Computed values

compound  symmetry  system  functional  remark  result
tetragonal Fe4MoV5  P4/mmm  -  GGA-PBEsol  -  calculated bandgap 0.00 eV
Hg2Sb12Se7Te14  P1  close pair  PBEsol+D3(BJ)  doubtful: it includes the strain energy of another functional's geometry  pair interaction energy E_int (negative values indicate attraction) -0.074 eV